compound  space group  case  theory  remark  result
NiSi<sub>2</sub>  No. 225  free-standing 0.47 nm diameter [110] nanowire, 5 atoms per repeat, as Ni2Si3  PBEsol on rescaled r2SCAN geometries  not checked against measurements  per-atom excess energy E<sub>exc</sub> vs. bulk (0 K, extra atoms vs. Ni metal) 1.269 eV atom⁻¹; excess energy per unit nominal surface area at 0 K with metallic nickel as the reference for surplus atoms 1.82 J/m2
Ta  No. 229  free-standing 0.79 nm diameter [100] nanowire, 9 atoms per repeat  PBEsol on rescaled r2SCAN geometries  not checked against measurements  formation energy per atom relative to the parent bulk crystal at 0 K 1.593 eV atom⁻¹; excess energy normalized by the nominal surface area at 0 K 2.83 J/m2
RhAl  No. 221  free-standing 0.48 nm diameter [100] nanowire, 4 atoms per repeat, as Al2Rh2  DFT-r2SCAN  not checked against measurements; magnetic here, unlike the bulk, perhaps spuriously  formation energy per atom relative to the parent bulk crystal at 0 K 1.740 eV atom⁻¹; excess energy normalized by the nominal surface area at 0 K 2.51 J/m2
TiAl  P4/mmm  free-standing 0.85 nm diameter [100] nanowire, indices of the four-atom cell, 14 atoms per repeat, as Al7Ti7  PBEsol on rescaled r2SCAN geometries  not checked against measurements  formation energy per atom relative to the parent bulk crystal at 0 K 1.096 eV atom⁻¹; excess energy normalized by the nominal surface area at 0 K 2.35 J/m2
Pd<sub>2</sub>Si  No. 189  free-standing 0.96 nm diameter [0001] nanowire, 18 atoms per repeat, as Pd12Si6  DFT-r2SCAN  not checked against measurements  formation energy per atom relative to the parent bulk crystal at 0 K 0.664 eV atom⁻¹; excess energy normalized by the nominal surface area at 0 K 1.81 J/m2
CoSi2  Fm-3m  free-standing 0.85 nm diameter [100] nanowire, 24 atoms per repeat, as Co8Si16  DFT-r2SCAN  not checked against measurements; magnetic here, unlike the bulk, perhaps spuriously  formation energy per atom relative to the parent bulk crystal at 0 K 0.811 eV atom⁻¹; excess energy normalized by the nominal surface area at 0 K 2.20 J/m2
Ru  No. 194  free-standing 1.21 nm diameter [2-1-10] nanowire, 23 atoms per repeat  DFT-r2SCAN  not checked against measurements; magnetic here, unlike the bulk, perhaps spuriously  formation energy per atom relative to the parent bulk crystal at 0 K 0.911 eV atom⁻¹; excess energy normalized by the nominal surface area at 0 K 3.26 J/m2
MoSi2  I4/mmm  free-standing 0.56 nm diameter [100] nanowire, 6 atoms per repeat, as Mo2Si4  DFT-r2SCAN  not checked against measurements; partly reconstructed from the ideal cut  formation energy per atom relative to the parent bulk crystal at 0 K 1.513 eV atom⁻¹; excess energy normalized by the nominal surface area at 0 K 2.56 J/m2